vanadium zinc carbide V₄ZnC₃ (P6₃/mmc) by MACE-MPA-0 (machine-learned potential) → ΔEf -0.47 eV atom⁻¹
ordered Hf₀.₇₅Zr₀.₂₅O₂ (P4̄m2), biaxially strained by -1.2% in the (001) plane by GW (G0W0@PBE) → calculated energy gap 6.11 eV
Al2NP (P3m1), +0.75% biaxial strain in the (0001) plane by r²SCAN → E(ε) − E(0) 1.304 meV/atom, mean in-plane stress (negative in compression) 1.817 GPa
AgTaO3 (R-3c) by PBEsol (remark: doubtful) → lowest zone-center optical phonon frequency (negative if imaginary) 56.43 cm^-1
InAlAsSb (P3m1) by PBE+D3 → V/N 29.0 Å^3/atom
PtSe (P63/mmc) by PBEsol → ΔEf -0.07 eV atom⁻¹
indium gallium aluminum arsenide In₄GaAlAs₆ (P3m1), biaxially strained by +0.8% in the (0001) plane by HSE06 → calculated energy gap 0.72 eV
SrCaTi2O6 (P4mm), +2.4% biaxial strain in the (001) plane by rigid-ion Morse (force field) (remark: doubtful) → V/N 12.1 Å^3/atom